gaseous SiF2(OMe), name: difluoro(methoxo)silicon
functional: ωB97M-V//ωB97X-D3(BJ)
Si 3s character of the vertically ionized orbital: 35 %
Si 3p character of the vertically ionized orbital: 28 %
O 2p character of the vertically ionized orbital: 14 %
F 2p character of the vertically ionized orbital: 13 %
ionized-orbital character not attributable to occupied free-atom shells (vertical ionization): 7 %
r.m.s. radius of the orbital that loses an electron on vertical ionisation: 1.5 Å

gaseous SiF2(NHtBu), name: (tert-butylamido)difluorosilicon
functional: ωB97M-V//ωB97X-D3(BJ)
Si 3s character of the vertically ionized orbital: 30 %
Si 3p character of the vertically ionized orbital: 28 %
N 2p character of the vertically ionized orbital: 19 %
F 2p character of the vertically ionized orbital: 11 %
ionized-orbital character not attributable to occupied free-atom shells (vertical ionization): 6 %
r.m.s. radius of the orbital that loses an electron on vertical ionisation: 1.7 Å

gaseous SiF(NHMe), name: fluoro(methylamido)silicon
functional: ωB97M-V//ωB97X-D3(BJ)
Si 3s character of the vertically ionized orbital: 44 %
Si 3p character of the vertically ionized orbital: 31 %
F 2p character of the vertically ionized orbital: 8 %
N 2p character of the vertically ionized orbital: 7 %
r.m.s. radius of the orbital that loses an electron on vertical ionisation: 1.6 Å

gaseous SiOBr, name: bromooxosilicon
functional: ωB97M-V//ωB97X-D3(BJ)
Si 3s character of the vertically ionized orbital: 32 %
Br 4p character of the vertically ionized orbital: 24 %
O 2p character of the vertically ionized orbital: 23 %
Si 3p character of the vertically ionized orbital: 17 %
ionized-orbital character not attributable to occupied free-atom shells (vertical ionization): 5 %
r.m.s. radius of the orbital that loses an electron on vertical ionisation: 1.8 Å

gaseous SiF(SH), name: fluoro(sulfanyl)silicon
functional: ωB97M-V//ωB97X-D3(BJ)
Si 3s character of the vertically ionized orbital: 32 %
S 3p character of the vertically ionized orbital: 31 %
Si 3p character of the vertically ionized orbital: 26 %
F 2p character of the vertically ionized orbital: 7 %
ionized-orbital character not attributable to occupied free-atom shells (vertical ionization): 4 %
r.m.s. radius of the orbital that loses an electron on vertical ionisation: 1.8 Å

gaseous SiCl(NCO), name: chloro(isocyanato)silicon
functional: ωB97M-V//ωB97X-D3(BJ)
Si 3s character of the vertically ionized orbital: 36 %
Si 3p character of the vertically ionized orbital: 23 %
Cl 3p character of the vertically ionized orbital: 19 %
N 2p character of the vertically ionized orbital: 12 %
O 2p character of the vertically ionized orbital: 6 %
r.m.s. radius of the orbital that loses an electron on vertical ionisation: 1.9 Å

gaseous SiCl2(OMe2), name: dichloro(dimethyl ether)silicon
functional: ωB97M-V//ωB97X-D3(BJ)
Si 3s character of the vertically ionized orbital: 34 %
Cl 3p character of the vertically ionized orbital: 31 %
Si 3p character of the vertically ionized orbital: 29 %
r.m.s. radius of the orbital that loses an electron on vertical ionisation: 1.9 Å